{"formula": "lead", "case": "(0001) film, roughly 15 Å in thickness, outermost Pb sites occupied by Cd", "xc": "PBEsol", "work function [eV]": 3.93}
{"formula": "Sb4SSeTe4", "case": "Zn substituting for Sb (site 4 of 4) in a sheet, 1 in 8", "xc": "LDA", "remark": "doubtful", "work function [eV]": 5.62}
{"formula": "WC-type MoN", "sg": "P-6m2", "case": "(11-20) surface, 5.7 Å film", "xc": "LDA", "work function [eV]": 4.45, "observed": "MoN (phase not stated): work function = 5.33 eV (capacitor top electrode material)"}
{"formula": "rhodium ditelluride", "sg": "Pnnm", "case": "(1 0 0) surface plane, 8.1 Å thick film", "xc": "revPBE", "work function [eV]": 4.36}